Ge2Sb2Te5(0001) (P-3m1)/MoSe2(0001) (P63/mmc) by r²SCAN+rVV10 → work of separation per unit area 0.273 J m-2, minimum interfacial distance 3.64 Å, interface dipole (ID) -0.0442 eV
Ta2C(0001) (P-3m1)/LiF(100) (Fm-3m), coincidence cell 2 by r²SCAN+rVV10 (remark: this method failed a lab check: work of separation) → work of separation per unit area 0.633 J m-2
CaF2(111) (Fm-3m)/RbTmS2(0001) (R-3m) by r²SCAN+rVV10 → work of separation per unit area 0.205 J m-2, minimum interfacial distance 3.09 Å, interface dipole (ID) 0.439 eV
Im-3m Li(110) on P21/m Ta2Se3(10-1) by r²SCAN+rVV10 → work of separation per unit area 1.40 J m-2, minimum interfacial distance 2.47 Å, ΔΦ (Li relative to Ta2Se3) -1.29 eV
Hf(10-10) (P63/mmc)/NiSi(011) (Pnma) by r²SCAN+rVV10 → work of separation per unit area 5.34 J m-2, minimum interfacial distance 2.66 Å, ΔΦ (Hf relative to NiSi) -0.751 eV
AlGaN2(100) (Pmc21) [wurtzite (11-20)]/ZnSnF6(01-12) (R-3) by r²SCAN+rVV10 → work of separation per unit area 2.29 J m-2, minimum interfacial distance 1.76 Å, interface dipole (ID) -2.72 eV
NiSi(111) (Pnma)/PbSe(100) (Fm-3m) by r²SCAN+rVV10 (remark: this method failed a lab check: work of separation) → work of separation per unit area 1.40 J m-2
Ia-3 Gd2O3(110) on P-4m2 Ga2AsP(112) [zincblende (110)] by r²SCAN+rVV10 → work of separation per unit area 1.54 J m-2, minimum interfacial distance 1.89 Å, interface dipole (ID) -2.74 eV
Fm-3m VN(100) on F-43m InP(100) by r²SCAN+rVV10 (remark: this method failed a lab check: work of separation) → work of separation per unit area 1.09 J m-2
Fm-3m Cu(100) on C2/m Sb2AsS2(20-1) by r²SCAN+rVV10 (remark: this method failed a lab check: work of separation) → work of separation per unit area 1.17 J m-2
Ga(001) (Cmce)/AlGaAs2(100) (P-4m2) [zincblende (110)] by r²SCAN+rVV10 (remark: this method failed a lab check: work of separation) → work of separation per unit area 0.860 J m-2
Al(111) (Fm-3m)/Ca2Ge(001) (Pnma) by r²SCAN+rVV10 (remark: this method failed a lab check: work of separation) → work of separation per unit area 1.24 J m-2